Simulation summary

## Ba2HgAsBi [Cc], neutral H interstitial, 30-atom cell, from the pure elements
LDA results
remark: doubtful: it includes the strain energy of another functional's geometry
defect formation enthalpy ΔH_f: 0.27 eV

## CsRbHgTe [F-43m], Sb substituting for Te, 1 in 8
r²SCAN results
remark: doubtful: differences from other cells or methods may come from unequal k-meshes, smearings or other settings
highest spin magnetic moment among all atomic sites: 0.706 Bohr magnetons

## Pt4AgCu5, (101) film, about 8 Å thick ({501} on the underlying tetragonal axes)
PBEsol results
E_vac − E_F: 4.98 eV

## magnesium vanadium indium sulfide Mg2VIn3S8 [R-3m, no. 166], neutral Mg antisite on the In site, relative to the pure elements, supercell of 28 atoms
PBEsol results
defect formation enthalpy ΔH_f: -1.18 eV

## chalcostibite CuS2Sb, Ru-for-Cu substitution, on 1 of 8 sublattice sites
r²SCAN results
lattice parameter a: 6.143 Å
lattice constant b: 3.836 Å
c-axis length: 14.13 Å
average nearest-neighbor distance at the 4-coordinate dopant site: 2.362 Å
volumetric strain based on volume per atom: -0.957 %

## MgPtAs [F-43m], (110) surface, 10.7 Å film
LDA results
DOS within ~0.2 eV of E_F: 0.355 states/eV per atom

## titanium gold hydride Ti3AuH3 [Pm-3n, no. 223], neutral Au-site vacancy, 28-atom host supercell
PBEsol+DMFT results
largest persistent d-electron local moment in the paramagnet: 0.254 Bohr magnetons
largest unscreened (instantaneous) d-shell local moment: 1.670 Bohr magnetons

## Cs2PdH2 [Pnnm], neutral Pd vacancy, 30-atom cell
HISS results
computed max. energy gap near E_F: 2.856 eV
computed highest occupied to lowest unoccupied eigenvalue gap: 2.856 eV

## MgPd5Ag4 intermetallic [P4/mmm, no. 123], (101) facet, thickness t = 9.3 Å
r²SCAN results
E_vac − E_F: 4.45 eV

## HgAl4Sb4Te [Cm]
HSE06 results
V/N: 30.4 Å³ per atom

## stannite Ag2S4SnZn, Pd-for-Ag substitution, on 1 of 8 sublattice sites
r²SCAN results
net μ_spin per cell: 1 Bohr magnetons
highest spin magnetic moment among all atomic sites: 0.469 Bohr magnetons

## YNi2CuGa4 intermetallic [R-3m, no. 166], (11-20) facet, thickness t = 10.1 Å
r²SCAN+rVV10 results
computed bandgap energy: 0.00 eV

## Cu2GeO3 (010) [Cc, no. 9], thickness t = 15.9 Å
vdW-DF2 results
remark: doubtful: the cells may differ in a second way, such as a distortion that only some of them made, so their differences needn't come from the stated change
ionization potential: 5.74 eV

## In2Ga5Sb7 [P1], neutral Ga-on-In antisite (site 1 of 2), 28-atom cell, from the pure elements
PET-OMat-S (machine-learned potential) results
defect formation enthalpy ΔH_f: -0.08 eV

## potassium thorium oxide K4ThO4 [C2/m, no. 12], neutral K-site vacancy (5-fold site), relative to the pure elements, supercell of 27 atoms
PBEsol results
defect formation enthalpy ΔH_f: 2.73 eV

## Rh5In6 [Immm], (001) surface, 20.3 Å film
r²SCAN results
mean nearest-neighbour distance: 2.721 Å
slab thickness d between the centres of the outermost atoms: 18.52 Å
minimum nearest-neighbour distance: 2.643 Å